compound; space group; theory; computed E_gap [eV]
monoclinic Cu2MnF6; C2/m; r2SCANh; 1.3